formula & system & theory & remark & molecular adsorption energy (negative if bound) [eV] \\
\hline
clean Cu(111) surface & acetylacetone (enol) adsorbed, surface cell area 0.88 nm² & rev-vdW-DF2//r2SCAN+rVV10 & this method missed its lab check on desorption & -0.54 \\
amorphous SiO2 with 4.1 OH per nm² & (benzene)(1,3-cyclohexadiene)ruthenium adsorbed on a full inhibitor layer of (dimethylamino)trimethylsilane (bound by SiMe3(NMe2) + H* → SiC3H9* + C2H7N; 2.8 per nm²), 1.45 nm² cell & HSE06-D3(BJ)//r2SCAN+rVV10 & not checked against measurements; one patch of a glass that a learned potential made; the slab has a lower form & -0.68 \\
amorphous HfO$_2$ with 6.7 OH/nm² & bis(cyclopentadienyl)dimethylhafnium adsorbed on a full inhibitor layer of bis(dimethylamino)dimethylsilane (bound by SiMe2(NMe2)2 + H* → SiC4H12N* + C2H7N; 1.7 per nm²), less one molecule per cell,, surface cell area 1.19 nm² & r2SCAN+rVV10 & not checked against measurements; one patch of a glass that a learned potential made & -1.17 \\
native copper oxide modeled as Cu$_2$O(100) with 5.6 bridging OH nm⁻² & tricarbonyl(trimethylenemethane)ruthenium adsorbed on a full inhibitor layer of (dimethylamino)trimethylsilane (bound by SiMe3(NMe2) + H* → SiC3H9* + C2H7N; 2.8 per nm²), surface cell area 1.43 nm² & optB88-vdW//r2SCAN+rVV10 & not checked against measurements & -0.45 \\
clean TiN(100) surface & MoOCl4 adsorbed on a full inhibitor layer of ethanol (bound by EtOH → C2H5O* + ½ H2; 6.7 per nm²), surface cell area 1.78 nm² & rev-vdW-DF2//r2SCAN+rVV10 & not checked against measurements; the adsorbed precursor is ionized, so this holds only at about one per cell & -1.41 \\
hydroxylated monoclinic ZrO2(-111), with 4.5 bridging OH per nm² & HfCl4 adsorbed on a full inhibitor layer of aniline (bound by aniline + OH* → C6H6N* + H2O; 2.3 per nm²), 1.33 nm² cell & ωB97M-V//r2SCAN+rVV10 & not checked against measurements; includes a rearrangement of the surface & -2.01 \\
clean Ru(0001) surface & isopropoxodimethylaluminium adsorbed on a full inhibitor layer of aniline (bound by aniline → C6H6N* + ½ H2; 1.9 per nm²), surface cell area 1.57 nm² & optB88-vdW//r2SCAN+rVV10 & not checked against measurements & -1.85 \\
bare TiSi$_2$(001) in the C54 phase & MoO2Cl2 adsorbed on a full inhibitor layer of butanal (bound by butanal → C4H7O* + H*; 3.8 per nm²), surface cell area 1.57 nm² & rev-vdW-DF2//r2SCAN+rVV10 & not checked against measurements; includes a rearrangement of the surface; other bonds change too; the reference layer relaxed to a lower form; the slab has a lower form & -1.82 \\
clean Mo(110) surface & MoCl5 adsorbed on a full inhibitor layer of bis(dimethylamino)dimethylsilane (bound by SiMe2(NMe2)2 → SiC6H17N2* + ½ H2; 2.0 per nm²), surface cell area 1.54 nm² & r2SCAN+rVV10 & not checked against measurements; the adsorbed precursor is ionized, so this holds only at about one per cell & -2.78 \\
amorphous Al$_2$O$_3$ with 7.2 OH/nm² & methoxo(methyl)bis(methylcyclopentadienyl)hafnium adsorbed, surface cell area 2.22 nm² & optB88-vdW//r2SCAN+rVV10 & not checked against measurements; includes a rearrangement of the surface; one patch of a glass that a learned potential made; the slab has a lower form & -1.53 \\
hydroxylated wurtzite ZnO(0001), with 5.6 bridging OH per nm² & (dimethylamino)trimethylsilane adsorbed, 1.08 nm² cell & r2SCAN+rVV10 & not checked against measurements; includes a rearrangement of the surface; the polar slab has an unscreened field & -1.01 \\
clean W(110) surface & butanethiol adsorbed, surface cell area 1.13 nm² & RPBE//r2SCAN+rVV10 & not checked against measurements & -0.76 \\
amorphous Si$_3$N$_4$ with 4.3×10¹⁴ cm⁻² NH$_2$ and 4.3×10¹⁴ cm⁻² NH & Mo(C6H6)2 adsorbed on a full inhibitor layer of acetic acid (bound by AcOH + NH2* → C2H3O2* + NH3; 4.3 per nm²), less one molecule per cell,, surface cell area 1.16 nm² & HSE06-D3(BJ)//r2SCAN+rVV10 & not checked against measurements; a structure isn't fully relaxed; one patch of a glass that a learned potential made; the slab has a lower form & -0.86 \\
amorphous TiO$_2$ with 4.1 OH/nm² & tricarbonyl(trimethylenemethane)ruthenium adsorbed on a full inhibitor layer of acetic acid (bound by AcOH + OH* → C2H3O2* + H2O; 4.1 per nm²), less one molecule per cell,, surface cell area 1.46 nm² & HSE06-D3(BJ)//r2SCAN+rVV10 & not checked against measurements; one patch of a glass that a learned potential made & -0.92 \\
wz-CoO(0001) with 5.7 bridging OH nm⁻², as a model of the native oxide on cobalt & tetrakis(ethylmethylamido)hafnium adsorbed, surface cell area 1.40 nm² & rev-vdW-DF2//r2SCAN+rVV10 & not checked against measurements; includes a rearrangement of the surface; this method nearly closes the oxide's gap & -1.87 \\